When rhombohedral LaNa₆Sb₃ (R-3m, no. 166) (temperature: 900, bands: hse06) is calculated with Boltzmann transport with scattering in proportion to the density of states (r2SCAN's bands fitted to HSE06's, with spin-orbit coupling), the Seebeck coefficient S at 900 K and zero doping for a scattering rate proportional to the density of states is 11 μV K⁻¹.
When monoclinic Mg₂Y₂NaAsS₄ (C2/m, no. 12) is calculated with r2SCAN meta-GGA, the bulk modulus B_0 is 63 GPa.
When cubic In₅CdO₈ (F-43m, no. 216) is calculated with r2SCAN+rVV10, the magnetic moment is 0.0 Bohr magnetons per atom.
When tetragonal DySF (P4/nmm, no. 129) is calculated with r2SCAN+rVV10, the bulk modulus B_0 is 123 GPa.
We ran DFT (PBEsol) on orthorhombic WV(131) (Cmmm, no. 65) and found that its E_surf is 3.2 J m⁻².
We ran HSE06 hybrid DFT on orthorhombic Sm₂GeO₅ (Pnma, no. 62) and found that its lattice thermal conductivity along the most conductive direction at room temperature from the Boltzmann transport equation with HSE06 is 7.24 W/mK.
When TiNb2Te (P4/nmm) is calculated with r2SCAN+rVV10, the volume is 20 Å^3/atom.
When Bi17W3O33 (P1) is calculated with r2SCAN+U (remark: the magnetic order is undecided), the highest magnetic moment on any atom is 0.35 Bohr magnetons, the magnetization is 0.01 T and the energy of the lowest non-ferromagnetic order relative to the ferromagnetic state is 0.0 meV per magnetic atom.
We ran r2SCAN meta-GGA on trigonal RhSmCa₂ (P3m1, no. 156) and found that its ratio of the second-largest to the largest principal plasma energy is 1, its flat-surface absorptance averaged over the solar spectrum is 44 %, its luminous transmittance in daylight (10 nm film) is 38 %, its plasmonic figure of merit −ε′/ε″ at 633 nm is 0.27, its 633 nm reflectivity is 51 % and its reflectance contrast between polarisations at 633 nm is 4 points.
When orthorhombic InSeO₃Cl (Pnma, no. 62) is calculated with r2SCAN meta-GGA, the r2SCAN electronic dielectric constant is 3.52.
We ran r2SCAN meta-GGA on trigonal TiHfScN₃ (P3m1, no. 156) and found that its volume is 11 Å^3/atom.
We ran G0W0 from r2SCAN (with r2SCAN's spin-orbit coupling added) on tetragonal Ga₂GeSe (I-42d, no. 122) and found that its calculated smallest direct gap from G0W0 with spin-orbit coupling is 1.05 eV and its calculated G₀W₀+SOC gap difference E_g(direct) − E_g(fundamental) is 0.00 eV.